DFT results

1. decomposition of adsorbed CCO to adsorbed CO and adsorbed atomic carbon on the Ir(111) surface: r2SCAN+rVV10//rev-vdW-DF2 (remark: the same calculation in rev-vdW-DF2 missed its lab check) activation barrier from the adsorbed reactant 0.39 eV